{"compound": "tetragonal Au5Sn4 (1 0 1) surface", "space_group": "I4/m", "system": "11.3 Å film", "method": "HSE12", "remark": "doubtful: it includes the strain energy of another functional's geometry", "surface energy [J/m²]": 0.46}
{"compound": "tetragonal CoGa3 (1 0 0) surface", "space_group": "P4_2/mnm", "system": "15.5 Å film", "method": "GGA-PBEsol", "surface energy [J/m²]": 1.77}
{"compound": "tetragonal AgCaLaMg (1 1 0) surface", "space_group": "P4mm", "system": "8.0 Å film", "method": "mBEEF", "remark": "doubtful: it includes the strain energy of another functional's geometry", "surface energy [J/m²]": 0.71}
{"compound": "orthorhombic IrNb8 (0 0 1) surface", "space_group": "Fmmm", "system": "13.7 Å film", "method": "LDA", "remark": "doubtful: it includes the strain energy of another functional's geometry", "surface energy [J/m²]": 2.90}
{"compound": "tetragonal CrMo8 (1 1 0) surface", "space_group": "I4/mmm", "system": "13.1 Å film", "method": "vdW-DF-C09", "remark": "doubtful: it includes the strain energy of another functional's geometry", "surface energy [J/m²]": 3.40}
{"compound": "Co5Pd3", "space_group": "P3m1", "system": "(11-20) surface, 5.2 Å film", "method": "MEAM (force field)", "surface energy [J/m²]": 2.00}
{"compound": "Fe5PtPdNi3", "space_group": "P4mm", "system": "(110) surface, 5.5 Å film", "method": "GGA-PBEsol", "surface energy [J/m²]": 2.47}
{"compound": "rhombohedral F6FrNb (11-20) surface", "space_group": "R-3", "system": "4.1 Å film", "method": "GGA-PBEsol", "surface energy [J/m²]": 0.08}
{"compound": "rhombohedral AcSe2Tl (11-20) surface", "space_group": "R-3m", "system": "4.5 Å film", "method": "r²SCAN", "surface energy [J/m²]": 0.47}
{"compound": "NbCoAl", "space_group": "Pnma", "system": "(100) surface, 12.1 Å film", "method": "PET-OMat-S (machine-learned potential)", "remark": "doubtful: the cell's symmetry or starting geometry may have kept it from a lower structure", "surface energy [J/m²]": 2.15}
{"compound": "tetragonal CuGaIrZn (1 0 0) surface", "space_group": "I-4m2", "system": "7.6 Å film", "method": "vdW-DF-C09", "remark": "doubtful: it includes the strain energy of another functional's geometry", "surface energy [J/m²]": 2.12}
{"compound": "La5Ga2", "space_group": "Ibam", "system": "(010) surface, 15.0 Å film", "method": "HSE06", "remark": "doubtful: it includes the strain energy of another functional's geometry", "surface energy [J/m²]": 0.86}
{"compound": "cubic InLi2Ni (1 1 0) surface", "space_group": "F-43m", "system": "8.7 Å film", "method": "PET-OMat-S (machine-learned potential)", "surface energy [J/m²]": 0.89}
{"compound": "tetragonal FeZn2 (0 0 1) surface", "space_group": "I4_1/amd", "system": "21.8 Å film", "method": "r²SCAN", "surface energy [J/m²]": 1.90}
{"compound": "tetragonal NbO4Zr (1 1 0) surface", "space_group": "I4_1md", "system": "7.2 Å film", "method": "r²SCAN", "surface energy [J/m²]": 1.13}
{"compound": "cubic CrMo (1 1 1) surface", "space_group": "Fd-3m", "system": "13.8 Å film", "method": "PET-OMat-S+D3(BJ) (machine-learned potential)", "surface energy [J/m²]": 4.01}
{"compound": "tetragonal GaMgPd2Sr (1 0 0) surface", "space_group": "I-4m2", "system": "8.4 Å film", "method": "r²SCAN+SOC", "surface energy [J/m²]": 0.95}
{"compound": "TiSiC2", "space_group": "P-4m2", "system": "(100) surface, 7.9 Å film", "method": "MS-PBEl", "remark": "doubtful: it includes the strain energy of another functional's geometry", "surface energy [J/m²]": 1.99}
{"compound": "orthorhombic bismuth oxysulfide (0 0 1) surface", "space_group": "Pnnm", "system": "5.7 Å film", "method": "GGA-PBEsol", "surface energy [J/m²]": 0.88}
{"compound": "orthorhombic Ru2V3W (0 1 0) surface", "space_group": "Cmmm", "system": "6.4 Å film", "method": "HSEsol", "remark": "doubtful: it includes the strain energy of another functional's geometry", "surface energy [J/m²]": 3.61}
{"compound": "tetragonal As4BeCdSn2 (1 0 0) surface", "space_group": "I-4", "system": "8.7 Å film", "method": "PET-OMat-S+D3(BJ) (machine-learned potential)", "surface energy [J/m²]": 0.85}
{"compound": "orthorhombic AuBaGa2 (0 0 1) surface", "space_group": "Cmcm", "system": "7.2 Å film", "method": "PET-MAD-S 1.6 (machine-learned potential)", "surface energy [J/m²]": 0.69}
{"compound": "WCu4Al3", "space_group": "P4/mmm", "system": "(110) surface, 5.8 Å film", "method": "EAM (force field)", "surface energy [J/m²]": 1.57}
{"compound": "tetragonal Ce2Cu2Mg (1 0 0) surface", "space_group": "P4/mbm", "system": "3.9 Å film", "method": "r²SCAN+SOC", "remark": "doubtful: it includes the strain energy of another functional's geometry", "surface energy [J/m²]": 1.14}
{"compound": "hexagonal CaGa2LaPd4 (11-20) surface", "space_group": "P-6m2", "system": "10.9 Å film", "method": "r²SCAN+SOC", "remark": "doubtful: it includes the strain energy of another functional's geometry", "surface energy [J/m²]": 1.13}
{"compound": "trigonal Cd6Se5Te (10-10) surface", "space_group": "P31m", "system": "6.5 Å film", "method": "r²SCAN", "surface energy [J/m²]": 0.34}
{"compound": "orthorhombic Ca2Na3O6Ta (0 0 1) surface", "space_group": "Fddd", "system": "4.9 Å film", "method": "PET-MAD-S 1.6 (machine-learned potential)", "surface energy [J/m²]": 1.19}
{"compound": "orthorhombic Ga2NiY (0 0 1) surface", "space_group": "Cmcm", "system": "6.6 Å film", "method": "r²SCAN", "surface energy [J/m²]": 1.57}
{"compound": "rhombohedral Hg2MgS4Zn (11-20) surface", "space_group": "R3m", "system": "10.1 Å film", "method": "r²SCAN+D3(BJ)+SOC", "remark": "doubtful: it includes the strain energy of another functional's geometry", "surface energy [J/m²]": 0.50}
{"compound": "Mg2CdHgTe4", "space_group": "P3m1", "system": "(11-20) surface, 9.2 Å film", "method": "SOGGA", "remark": "doubtful: it includes the strain energy of another functional's geometry", "surface energy [J/m²]": 0.26}
{"compound": "orthorhombic CuPdSc (1 0 0) surface", "space_group": "Cmcm", "system": "4.2 Å film", "method": "r²SCAN", "surface energy [J/m²]": 1.53}
{"compound": "tetragonal CuMg4Pt5 (1 0 1) surface", "space_group": "P4/mmm", "system": "11.6 Å film", "method": "HSE06", "remark": "doubtful: it includes the strain energy of another functional's geometry", "surface energy [J/m²]": 1.83}